Calculated properties

Formula & System & Functional & Remark & Result \\
\hline
α-quartz SiO$_2$(0001) surface with 9.7 geminal OH groups per nm² & etch step (*O)2SiF2 + HBr(g) → (*O)SiBrF2 + *OH (HBr breaking the Si-O back bond), 1.44 nm² supercell & HSE06-D3(BJ)//r2SCAN+rVV10 & - & calculated initial thin-slab band gap including surface states 7.41 eV; energy of the highest occupied state of the initial slab, referenced to vacuum -9.11 eV; pre-reaction lowest unoccupied energy level of the slab with respect to vacuum -1.70 eV; calculated thin-slab bandgap (transition state, surface states included) 6.49 eV; calculated electronic band gap of the product-adsorbed thin slab, with surface states included 7.05 eV \\
aqueous [Si(C$_2$O$_4$)$_2$(H$_2$O)$_2$] complex & octahedral, singlet, ligand bound by 4 carboxyl O; ligand, in any protonation state: oxalate & B3LYP-D4/C-PCM with 12 explicit outer waters & - & average bond distance between Si and the carboxyl O of the ligand 1.784 angstrom; mean Si–O(water) bond distance 1.784 angstrom; n$_{HB}$ donated to outer-shell waters 4; count of accepted hydrogen bonds from outer-sphere water 5 \\
MoF$_6$ (g) + 3 CH$_3$CH$_2$OH (g) = Mo (s) + 3 CH$_3$CHO (g) + 6 HF (g) & - & rev-vdW-DF2 & this method missed its lab check, putting depositions too far uphill & electronic energy change of the reaction, ΔE 4.08 eV; free energy change of the reaction at 200 °C, 1 bar of each gas 0.15 eV; free energy change of the reaction at 300 °C, 1 bar of each gas -0.58 eV; free energy change of the reaction at 400 °C, 1 bar of each gas -1.31 eV \\
reaction NH$_3$* + O* → NH$_2$* + OH* on the Al/Sc-terminated Al$_3$Sc(111) surface & - & r2SCAN+rVV10//rev-vdW-DF2 & not checked against measurements & ΔE$_{rxn}$ (species adsorbed separately) 0.66 eV \\
gas-phase dissociation CuCl(SMe2) → CuCl + Me2S & - & PBE0-D3(BJ)//ωB97X-D3(BJ) & not checked against measurements & 0 K bond dissociation energy 1.81 eV \\
low-density a-InGaZnO$_4$ (ρ = 4.75 g/cm³) & O atom (bonded to 1 In and 2 Ga at 1.86 to 2.15 Å), pristine, quenched model 1 & DFT-r2SCAN & such values missed their lab check; a learned potential made the glass & C_Q(¹⁷O) 4.43 MHz; EFG asymmetry parameter η 0.65 \\
carbon-depositing step CH$_3$C(C)C(C)CH$_3$* → CH$_3$C(C)CCH$_3$* + C* on the (0001) face of ruthenium & - & rev-vdW-DF2 & not checked against measurements & ΔE$_{rxn}$ (species adsorbed separately) 0.37 eV \\
gas-phase dissociation YCl2(OMe) → YCl(OMe) + Cl & - & PBE0-D3(BJ)//ωB97X-D3(BJ) & not checked against measurements & 0 K bond dissociation energy 5.21 eV \\
Pd at the Σ5 (210)[001] symmetric tilt grain boundary in fcc Cu & substituting for Cu 1.7 Å from the boundary plane, one solute atom per 0.86 nm² & DFT-r2SCAN & this method missed its lab check & segregation energy ΔE$_{seg}$ from a bulk Cu substitutional site (negative if bound) -0.17 eV \\
gaseous SiMe2Cl2 & name: dichlorodimethylsilane & ωB97X-D3(BJ) & - & ZPVE 2.127 eV \\
glassy HfSiO$_4$ & one H2 molecule, passing through a ring of 3 Hf, 2 Si and 5 O at one periodic cell's bottleneck, centred 2.06 Å from the nearest atom of the undisturbed structure, closest contact 2.22 Å between H of the gas and O of the glass & r2SCAN+rVV10 & not checked against measurements; a learned potential made the glass; the top is approximate, as no saddle converged & percolation barrier for permeation through the glass, measured from the free gas 0.55 eV; diffusion activation energy E$_D$ (maximum along the most favourable pathway through the glass, measured from the most stable site) 0.71 eV; ZPVE contribution to the permeation energy barrier 0.14 eV \\
aqueous oxidation of the Si-H bond of Si(OSiH3)(SiH3)2-H (a cluster model of silicon's native oxide) by peracetic acid & 3 more waters included explicitly, 1 mol dm⁻³ etchant, oxidation proceeds stepwise & r2SCAN-D4/SMD//B3LYP-D4 & this method missed its lab check & ΔG of the reactant complex vs. separated reactants (25 °C) 26.4 kJ/mol; Gibbs free energy of the first transition state (Si-O bond formation and 2 H transfers) relative to the separated reactants at 25 °C 54.7 kJ/mol; free energy of the adduct intermediate relative to the isolated reactants at 25 °C 48.4 kJ/mol; G$_{rel}$ of TS2 (H–O formation + Si–H scission + O–O scission + H transfer, 25 °C, zero at isolated reactants) 66.6 kJ/mol; ΔG(separated reactants → product complex) at 25 °C -409.9 kJ/mol \\